Calculated properties

| compound | symmetry | method | remark | result |
|---|---|---|---|---|
| Ta6Mo2W3Co | Immm | r2SCAN meta-GGA | - | crystal density 15.99 g/cc; mean distance to the closest neighbouring atom 2.756 Å; lattice constant a 4.525 Å; cell length b 6.389 Å; cell length c 13.56 Å; mean separation ⟨d⟩ between molybdenum and its 8 closest neighbors 2.771 Å |
| NiRu2Si2 | No. 51 | r2SCAN meta-GGA | - | crystal density 7.736 g/cc; mean distance to the closest neighbouring atom 2.431 Å; lattice constant a 5.108 Å; cell length b 3.854 Å; cell length c 6.913 Å; mean separation ⟨d⟩ between ruthenium and its 10 closest neighbors 2.539 Å |
| MnNi3Sn8 | No. 89 | r2SCAN meta-GGA | - | crystal density 8.400 g/cc; mean distance to the closest neighbouring atom 2.748 Å; lattice constant a 6.480 Å; cell length c 5.558 Å; mean separation ⟨d⟩ between nickel and its 10 closest neighbors 2.773 Å; mean separation ⟨d⟩ between manganese and its 10 closest neighbors 2.826 Å |
| Pd2MgAl | No. 123 | r2SCAN meta-GGA | - | crystal density 7.409 g/cc; mean distance to the closest neighbouring atom 2.680 Å; mean separation ⟨d⟩ between aluminum and its 8 closest neighbors 2.680 Å; mean separation ⟨d⟩ between magnesium and its 8 closest neighbors 2.680 Å |
| SrLa2ZrO6 | No. 146 | r2SCAN meta-GGA | - | crystal density 5.720 g/cc; mean distance to the closest neighbouring atom 2.206 Å; lattice constant a 6.034 Å; cell length c 15.26 Å; mean separation ⟨d⟩ between lanthanum and its 6 closest neighbors 2.458 Å |
| Co4In3Sn4Pb | No. 38 | r2SCAN meta-GGA | - | crystal density 9.456 g/cc; mean distance to the closest neighbouring atom 2.676 Å; lattice constant a 5.503 Å; cell length b 9.010 Å; cell length c 8.940 Å; mean separation ⟨d⟩ between indium and its 4 closest neighbors 2.712 Å |
| NiPt7Cu | No. 44 | r2SCAN meta-GGA | - | crystal density 18.95 g/cc; mean distance to the closest neighbouring atom 2.687 Å; lattice constant a 3.846 Å; cell length b 8.251 Å; cell length c 8.218 Å; mean separation ⟨d⟩ between nickel and its 12 closest neighbors 2.720 Å |
| Hf3TiIn2Al2 | No. 107 | r2SCAN meta-GGA | - | crystal density 9.302 g/cc; mean distance to the closest neighbouring atom 2.918 Å; lattice constant a 4.239 Å; cell length c 17.22 Å; mean separation ⟨d⟩ between titanium and its 12 closest neighbors 2.997 Å; mean separation ⟨d⟩ between hafnium and its 12 closest neighbors 3.021 Å |
| Ag6P2Te7S | No. 6 | r2SCAN meta-GGA | - | crystal density 5.806 g/cc; mean distance to the closest neighbouring atom 2.509 Å; lattice constant a 7.137 Å; cell length b 8.637 Å; cell length c 7.585 Å; angle β between the conventional lattice vectors a and c 90.14 deg |
| YScPt2Ag2 | No. 6 | r2SCAN meta-GGA | - | crystal density 10.64 g/cc; mean distance to the closest neighbouring atom 2.792 Å; mean separation ⟨d⟩ between yttrium and its 11 closest neighbors 3.043 Å; mean separation ⟨d⟩ between scandium and its 11 closest neighbors 3.033 Å |
| MnAu6Cd2 | No. 12 | DFT (PBEsol) | not the ground state | crystal density 15.72 g/cc; mean distance to the closest neighbouring atom 2.826 Å; lattice constant a 9.375 Å; cell length b 4.026 Å; cell length c 8.759 Å; angle β between the conventional lattice vectors a and c 111.0 deg |
| Fe3CoB4 | No. 8 | DFT (PBEsol) | - | crystal density 7.321 g/cc; mean distance to the closest neighbouring atom 1.967 Å; cell length b 6.100 Å; cell length c 3.892 Å; angle β between the conventional lattice vectors a and c 110.7 deg; mean separation ⟨d⟩ between iron and its 7 closest neighbors 2.097 Å |
| Li4YLu3Pt4Ge4 | P-43m | HSE06 hybrid DFT | - | crystal density 10.66 g/cc; mean distance to the closest neighbouring atom 2.775 Å; lattice constant a 6.437 Å; mean separation ⟨d⟩ between lutetium and its 8 closest neighbors 2.779 Å; mean separation ⟨d⟩ between yttrium and its 8 closest neighbors 2.812 Å |
| Si4SeS3 | P1 | r2SCAN+rVV10 | - | crystal density 2.629 g/cc; mean distance to the closest neighbouring atom 2.172 Å; lattice constant a 5.176 Å; cell length b 5.176 Å; cell length c 7.068 Å; mean separation ⟨d⟩ between selenium and its 2 closest neighbors 2.286 Å |
| Al3TeSe3 | No. 6 | rev-vdW-DF2 | - | crystal density 4.609 g/cc; mean distance to the closest neighbouring atom 2.550 Å; lattice constant a 6.648 Å; cell length b 3.807 Å; cell length c 12.87 Å; angle β between the conventional lattice vectors a and c 99.78 deg |
| Cd6Te4SSe | No. 8 | r2SCAN meta-GGA | - | crystal density 5.540 g/cc; mean distance to the closest neighbouring atom 2.702 Å; lattice constant a 16.71 Å; cell length b 4.513 Å; cell length c 10.69 Å; angle β between the conventional lattice vectors a and c 105.6 deg |
| MgLu3Rh3Cu2 | Amm2 | r2SCAN meta-GGA | - | crystal density 10.15 g/cc; mean distance to the closest neighbouring atom 2.658 Å; lattice constant a 3.923 Å; cell length b 11.83 Å; cell length c 6.942 Å; mean separation ⟨d⟩ between copper and its 12 closest neighbors 2.900 Å |
| Ta3Ir3RuAl | No. 139 | r2SCAN meta-GGA | - | crystal density 16.95 g/cc; mean distance to the closest neighbouring atom 2.697 Å; lattice constant a 4.139 Å; cell length c 28.55 Å; mean separation ⟨d⟩ between ruthenium and its 13 closest neighbors 2.778 Å; mean separation ⟨d⟩ between iridium and its 13 closest neighbors 2.868 Å |
| Cs4Rb4ZnHgBi4 | No. 12 | HSE06 hybrid DFT | - | crystal density 4.252 g/cc; mean distance to the closest neighbouring atom 3.379 Å; lattice constant a 21.55 Å; cell length b 6.478 Å; cell length c 11.23 Å; angle β between the conventional lattice vectors a and c 100.1 deg |
| Au4Ag2Cd2Sn | No. 12 | r2SCAN meta-GGA | - | crystal density 12.90 g/cc; mean distance to the closest neighbouring atom 2.827 Å; lattice constant a 9.401 Å; cell length b 3.173 Å; cell length c 11.86 Å; angle β between the conventional lattice vectors a and c 101.5 deg |
| La2Pt8NiPd | No. 187 | r2SCAN meta-GGA | - | crystal density 15.24 g/cc; mean distance to the closest neighbouring atom 2.716 Å; lattice constant a 5.396 Å; cell length c 8.657 Å; mean separation ⟨d⟩ between nickel and its 6 closest neighbors 2.616 Å; mean separation ⟨d⟩ between palladium and its 6 closest neighbors 2.633 Å |
| Cu2ZnCdGa2S6 | No. 1 | HSE06 hybrid DFT | - | crystal density 4.373 g/cc; mean distance to the closest neighbouring atom 2.305 Å; lattice constant a 6.664 Å; cell length b 6.664 Å; cell length c 6.686 Å; mean separation ⟨d⟩ between cadmium and its 4 closest neighbors 2.527 Å |
| Hf5ScAu8 | No. 38 | r2SCAN meta-GGA | - | crystal density 15.74 g/cc; mean distance to the closest neighbouring atom 2.866 Å; lattice constant a 4.985 Å; cell length b 4.985 Å; cell length c 21.34 Å; mean separation ⟨d⟩ between scandium and its 5 closest neighbors 2.873 Å |
| Mg4Ge2SnSiN8 | No. 5 | HSE06 hybrid DFT | - | crystal density 4.375 g/cc; mean distance to the closest neighbouring atom 1.884 Å; lattice constant a 6.644 Å; cell length b 8.599 Å; cell length c 6.660 Å; angle β between the conventional lattice vectors a and c 90.02 deg |